Computed values

gaseous BH2Et (name: ethylborane) was studied in binary-encounter-Bethe (BEB) theory on Hartree-Fock orbitals with an ωB97M-V threshold (remark: not checked against measurements), where its total electron-impact ionization cross section at 12 eV equals 0.0690 Å², its total electron-impact ionization cross section at 15 eV equals 0.764 Å², its total electron-impact ionization cross section at 20 eV equals 2.65 Å², its total electron-impact ionization cross section at 30 eV equals 5.50 Å², its total electron-impact ionization cross section at 50 eV equals 7.79 Å² and its total electron-impact ionization cross section at 70 eV equals 8.23 Å².
Within transition-state theory on rev-vdW-DF2//r2SCAN+rVV10, the reaction O-H* + Ru(EtCp)2 → O-Ru(EtCp)* + EtCpH (Ru(EtCp)2 = bis(ethylcyclopentadienyl)ruthenium) at a full inhibitor layer of butylphosphonic acid (bound by BuPO3H2 + OH* → PC4H10O3* + H2O; 3.3 per nm²), less one molecule per cell, on amorphous HfO2 with 6.7 OH per nm² (1.19 nm² cell, gas at 10 Pa) (remark: not checked against measurements; an unconfirmed saddle; one patch of a glass that a learned potential made; with estimated vibrations) is found to have a log10 of the site-normalised net rate (s⁻¹) at 150 °C, parallel reactions not considered of -12.3, a log10 of the site-normalised net rate (s⁻¹) at 250 °C, parallel reactions not considered of -10.2 and a log10 of the site-normalised net rate (s⁻¹) at 350 °C, parallel reactions not considered of -8.9.
Within r2SCAN+rVV10 on r2SCAN geometries, In_i in a-SiBCN:H (8% H) (mean over cells' lowest sites) (remark: not checked against measurements; the glass is a bond-switching model; the guest binds to a flaw of the glass in some cells; a charge between them is left out, as it didn't stay on the guest) is found to have a charge-state transition level (+1/+3) referenced to the VBM of 0.25 eV.
dissociation of adsorbed cyclo[C(CCH)CHCH(O)CHCH] into cyclo[C(CC)CHCH(O)CHCH]* and H* on Ru(10-11) was studied in harmonic transition-state theory on optB88-vdW//rev-vdW-DF2 (remark: the same calculation in rev-vdW-DF2 missed its lab check on barriers), where its log10(k1/s⁻¹), forward step, T = 200 °C equals 6.2, its log10(k1/s⁻¹), forward step, T = 300 °C equals 7.4, its log10(k1/s⁻¹), forward step, T = 400 °C equals 8.3 and its log10 kb (s⁻¹ per site, unit coverages) at 300 °C equals 6.1.
An In atom (with a share of the trapped electrons; neighbours O at 2.20, 2.23 and 2.25 Å; nearest metal Zn at 2.69 Å; 4.03 Å from the defect) at interstitial H (charge -1; as a hydroxyl; nearest metals Zn at 2.5 Å, Ga at 2.8 Å, In at 2.9 Å, Zn at 3.0 Å and Ga at 3.1 Å) in amorphous InGaZnO₄ cooled from the melt at 270 K/ps was studied in DFT-r2SCAN (remark: a learned potential made the glass; metals trap two of the electrons, and in HSE06 such forms are almost never as stable as charge +1; includes a lasting rearrangement of the glass), where its change in s-orbital occupation in the atomic sphere relative to the same atom in the defect-free structure equals 0.27.
the second transition state in the aqueous cleavage of the Si-C bond of Si(CH2SiH3)2(OH)-CH2SiH3 (a cluster model of SiC or SiCO) by acid hydrolysis with H3O⁺ (3 further explicit waters, etchant at 1 mol/L, dissociative path; at this point: Si-C breaks and H transfer) was studied in ωB97M-V/SMD//B3LYP-D4, where its Wiberg bond order (WBO) of the silicon–carbon bond to the leaving group equals 0.06, its IAO-derived charge of the silicon center equals 1.69 e and its leaving C atom charge (IAO) equals -0.90 e.
Within HSE06-D3(BJ)//r2SCAN+rVV10, the reaction O-AlMe2* + OH → O-AlMe(CH2)* + H2O (hydrogen abstraction by a radical; following O-H* + AlMe3 → O-AlMe2* + CH4; the grafted Al is bonded to one O and one OH of the surface) on α-cristobalite SiO2(101) with 4.9 single silanols per nm² (1.63 nm² cell) is found to have a calculated E_gap (thin slab, incl. surface states, before reaction) of 5.93 eV, a slab HOMO energy vs. vacuum before reaction of -7.30 eV, a position of the initial slab's lowest empty electronic state relative to E_vac of -1.37 eV, a calculated band gap of the thin slab after the reaction step (surface states included, any gas-phase product removed) of 3.77 eV, a highest occupied orbital energy E_HOMO of the reacted slab (vacuum level at zero, any gaseous product desorbed) of -6.69 eV and a lowest unoccupied eigenvalue of the final-state slab (E_vac = 0, any gas-phase product removed) of -2.93 eV.
The reaction NH2* + OctPO3H2 → C8H18O3P* + NH3 (OctPO3H2 = octylphosphonic acid) on NH₂/NH-terminated amorphous Si₃N₄ (4.3 NH₂/nm², 4.3 NH/nm²) (2.33 nm² cell) was studied in optB88-vdW//r2SCAN+rVV10 (remark: not checked against measurements; its edge-sharing tetrahedra may be unusually reactive; one patch of a glass that a learned potential made; the slab has a lower form), where its annealed-surface reaction energy, separated reactants to separated products equals -1.67 eV.
Within CCSD(T)//ωB97X-D3(BJ), the reaction ReOF₃(g) → ReF₃(g) + O(g) (remark: not checked against measurements) is found to have a dissociation energy at 0 K of 6.20 eV.
Within scalar-relativistic LDA, a pair of neutral Ag and W atoms in vacuum (lowest electronic state found, head-on collision, by centre-of-mass energy) (remark: not checked against measurements; lacks spin-orbit coupling, which matters here) is found to have an apsis of the collision at 1 eV of 1.943 Å, an apsis of the collision at 3 eV of 1.851 Å, an apsis of the collision at 10 eV of 1.670 Å, an apsis of the collision at 30 eV of 1.453 Å and an apsis of the collision at 100 eV of 1.191 Å.
the two-HF pathway for Si–O cleavage in the Si(OH)₃-OSiH₃ model of SiO₂ in aqueous solution (3 further explicit waters, etchant at 1 mol/L, its parts already together, associative path) was studied in DLPNO-CCSD(T)/CBS//B3LYP-D4 plus ωB97M-V/SMD solvation (remark: this method missed its lab check), where its maximum Gibbs energy rise from the reactants or any minimum to a later transition state at 25 °C equals 66.6 kJ mol⁻¹ and its log10 k (Eyring, per bond, k in s⁻¹, 25 °C, 1 M preassociated etchant) equals 1.1.
Within harmonic transition-state theory on rev-vdW-DF2, HCHO* → CH₂* + O* on W(110) (remark: this method missed its lab check on barriers) is found to have a log10(k1/s⁻¹), forward step, T = 200 °C of 10.3, a log10(k1/s⁻¹), forward step, T = 300 °C of 10.8, a log10(k1/s⁻¹), forward step, T = 400 °C of 11.2, a log10 kb (s⁻¹ per site, unit coverages) at 300 °C of -4.8 and a reactive sticking coefficient at 300 °C (log10) of 0.0.
Ru(acac)3 adsorbed on hydroxylated monoclinic ZrO2(-111), with 4.5 bridging OH per nm² (coverage 0.56 per nm², intact) was studied in r2SCAN+rVV10 (remark: partly dissociated, with a bond stretched by over 18%; a bond of the surface opens), where its slab deformation energy equals 0.63 eV, its ΔE_def of the adsorbate equals 2.39 eV, its interaction energy of the strained adsorbate and surface in the distortion/interaction analysis equals -4.90 eV and its nonlocal dispersion contribution to the adsorption energy equals -1.05 eV.
*HCO → *CH + *O on the Co/Si-terminated CoSi₂(110) facet was studied in harmonic transition-state theory on optB88-vdW//rev-vdW-DF2 (remark: the same calculation in rev-vdW-DF2 missed its lab check on barriers), where its log10(k1/s⁻¹), forward step, T = 200 °C equals 8.4, its log10(k1/s⁻¹), forward step, T = 300 °C equals 9.2, its log10(k1/s⁻¹), forward step, T = 400 °C equals 9.7 and its log10 kb (s⁻¹ per site, unit coverages) at 300 °C equals -3.9.
Ti(N(CH3)2)3Cp(NH) adsorbed on N/Ti-terminated TiN(100) was studied in RPBE//rev-vdW-DF2 (remark: the same calculation in rev-vdW-DF2 missed its lab check), where its energy of formation from Ti(s), CH₄(g), NH₃(g) and H₂(g) equals 13.69 eV.
Within PBEsol on r2SCAN geometries, substitutional In on the Ti site in amorphous Ti₄₂C₁₇N₄₁ (mean over sites) (remark: not checked against measurements; a learned potential made the glass) is found to have an E_sub with μ_In and μ_Ti set to the bulk elements of 5.14 eV.
MoO₂Br₂* → MoOBr₂* + O* on Mo(110) precovered with 10.7 O/nm² (1.12 nm² cell) was studied in r2SCAN+rVV10//rev-vdW-DF2 (remark: the same calculation in rev-vdW-DF2 missed its lab check on clean surfaces' barriers; the layer has a lower arrangement that the search missed; the saddle has no imaginary mode on a rigid slab; the layer rearranges into a higher form than its reference, and a lower one may exist; an earlier saddle may be higher), where its transition-state energy referenced to the vapour-phase reactant equals -2.75 eV and its change in transition-state energy from the clean surface, with both energies relative to the gas equals 2.96 eV.
Mn at a substitutional site (Mn_{Au}) in face-centered cubic Au was studied in DFT-PBEsol (remark: this method missed its lab check), where its diagonal component of the isotropic elastic dipole tensor, P11 = P22 = P33 (positive for lattice expansion) equals -2.5 eV.
Within DFT (LDA), monolayer WS₂ on monolayer MoS₂ at 0° twist with AbA CaC stacking (sites lettered from the bottom, anions in capitals, strained to a common lattice, in an applied vertical field D/ε0, positive upward, atoms held fixed) (remark: not checked against measurements) is found to have an energy relative to AbA BcB stacking at 2 V/nm of -3.08 meV per unit cell.
An F atom (bonded to 2 Al of the surface) of reacted XeF2 (split into Xe (with no bond to the surface) and 2 × F (on Al)) on amorphous Al₂O₃ bearing 7.2 fluorine atoms per square nanometer (coverage 0.90 per nm²) was studied in PBEsol ΔSCF on r2SCAN+rVV10 geometries (remark: its lab check passed, but had no case like this; one small patch, and a learned potential made the glass; the surface is metastable, as it has a lower form; other products may be lower), where its F 1s core ionization energy (relative to the vacuum level of the surface with no adsorbate, calibrated using one experimental peak) equals 694.70 eV.
Within scalar-relativistic r2SCAN, an isolated pair of neutral Al and Si atoms (lowest electronic state found, classical scattering by the repulsive part of the potential, Al striking Si at rest, by laboratory energy) (remark: not checked against measurements) is found to have a nuclear stopping cross section at 196 eV of 260 eV Å², a nuclear stopping cross section at 588 eV of 416 eV Å², a nuclear stopping cross section at 1961 eV of 631 eV Å² and a nuclear stopping cross section at 5882 eV of 743 eV Å².
the gas-phase reaction CH3CH(OH)CH2NCH2 → CH3CH(CH2)OH + CH2N was studied in a collision-limit estimate on CCSD(T)//PBE0-D3(BJ) with Lindemann falloff (remark: not checked against measurements), where its decadic logarithm of the maximum rate coefficient in s⁻¹ at 300 °C in 100 Pa of N₂ equals -8.7.
Within r2SCAN+rVV10//rev-vdW-DF2, the reaction HCl* → Cl* + H* on Si-terminated tetragonal MoSi2(112) precovered with 4.8 Si per nm² (1.24 nm² cell) (remark: the same calculation in rev-vdW-DF2 missed its lab check on clean surfaces' barriers; an adsorbed state may be short-lived) is found to have a transition-state energy relative to the separately adsorbed products of 1.94 eV.
Within r2SCAN+rVV10 + transition-state theory with a kT/h prefactor, a regular Si-N bond near the interface of nitrided SiO2 on 4H-SiC(11-20) (0.8 Å into the 4H-SiC from interface 1, total charge 0, reaction: Si-N + H2 → Si-H + H-N) (remark: one path at one site in one model; not checked against measurements) is found to have a lg(kf/s⁻¹), ZPE-corrected, at 125 °C of -14.2, a lg(kf/s⁻¹), ZPE-corrected, at 400 °C of -2.9, a log10 of the ZPE-corrected reverse rate constant in s⁻¹ at 125 °C of 3.0 and a log10 of the ZPE-corrected reverse rate constant in s⁻¹ at 400 °C of 7.3.
Within HSE06 ΔSCF on r2SCAN geometries, an O atom (of a hydroxyl; neighbours In at 2.24 Å (which has 6 O), In at 2.28 Å (6 O), In at 2.36 Å (6 O); H at 0.974 Å; 0.97 Å from the defect) at interstitial H (charge +1; as a hydroxyl; nearest metals In at 2.5 Å, In at 2.6 Å, In at 2.7 Å, In at 2.9 Å and In at 3.1 Å) in amorphous InGaZnO_x (In/Ga/Zn molar ratio 10/1/1) (remark: a learned potential made the glass; includes a lasting rearrangement of the glass; without the cell's charged background, about 0.2 eV higher per unit of positive charge) is found to have a ΔBE(O 1s) relative to the O mean in the defect-free film of 1.98 eV.
polar orthorhombic (Pca21) HfO2 with Sc on 6.25% of the cation sites and compensating vacancies on 1.56% of the O sites ((001) film at +2% biaxial strain, one quasi-random Hf30Sc2O63 cell) was studied in DFT-PBEsol (remark: not checked against measurements), where its a-axis lattice constant equals 5.326 Å, its cell length b equals 5.118 Å and its unit-cell dimension along the c axis equals 4.994 Å.
Within B3LYP-D4/C-PCM with no outer waters, the hydrated C₆H₇N₃O₂²⁻ ion in solution (singlet; ligand, in any protonation state: L-histidinate) is found to have a max. harmonic vib. freq. of 3541 1/cm.
Within HSE06 on r2SCAN geometries (VASP), Mg on Al's site at the intrinsic stacking fault on (111) in AlSb (space group F-43m) (charge -1) (remark: not checked against measurements; uncertain by about 0.005 eV from the potential step across the fault) is found to have a dopant segregation energy at the site closest to the fault plane, taken from the side of the polar fault with the lower dopant energy, negative values meaning segregation is favored of -0.025 eV.
Pd5AgP (space group P4/mmm) was studied in LAK (remark: not checked against measurements), where its SF, summed over both spins equals 22.5 Å⁻², its ⟨vF⟩ equals 6.80 ×10⁵ m/s and its g(EF), electronic density of states per atom at the Fermi level equals 0.341 states/(eV atom).
Within DFT-PBEsol, layered hexagonal (held flat) GaN with Ca on 4.17% of the cation sites and Hf on 4.17% of the cation sites (stress-free, one quasi-random Ga44Ca2Hf2N48 cell) (remark: the same calculation in HSE06 missed its lab check) is found to have a calculated band-gap energy (counting any defect levels) of 1.3 eV.
Within r2SCAN molecular dynamics, the recoil ejection of Br from the surface of (2×1)-reconstructed Si(100) surface with one H per dimer atom, of which 6.8 per nm² are then replaced with Br (kick along the outward normal to the Br atom, which has 1 Br-Si bond to the surface and is outermost, 1.18 nm² cell at 0 K, one trajectory after a recoil of 4.862 eV) is found to have a local moment μ_Br (within atomic spheres, t = 16.17 fs) of 0.00 μ_B, a local moment μ_Br (within atomic spheres, t = 34.9 fs) of 0.00 μ_B, a local moment μ_Br (within atomic spheres, t = 53.61 fs) of 0.00 μ_B, a local moment μ_Br (within atomic spheres, t = 81.43 fs) of 0.00 μ_B and a local moment μ_Br (within atomic spheres, t = 121.18 fs) of 0.46 μ_B.
Within DFT-r2SCAN, V_{O}-mediated F_{O} diffusion in monoclinic Ga₂O₃ (path: the lowest for long-range travel along one line, charge +1) (remark: a rival form or path lies close; not checked against measurements) is found to have a volume of migration, defined as +∂Em/∂p of 4.5 Å3, a strain derivative of the migration barrier for biaxial strain in the (001) plane (tensile positive) of -127 meV/% and a strain derivative of the migration barrier for uniaxial stress along [100] (tensile strain positive) of 108 meV/%.